Calculated properties

r2SCAN+rVV10 gives a single Cu adatom on monolayer MoS2 under 1.5% of biaxial tension a shortest distance to an S atom at the most stable adsorption site of 2.22 Å, an adatom z coordinate at its ground-state site, with the clean surface's topmost atom at z = 0 of 1.18 Å, a q_Bader at the most stable adsorption site of 0.49 e and an abs(μ_spin) on the adatom (Hirshfeld, lowest site) of 0.19 μB.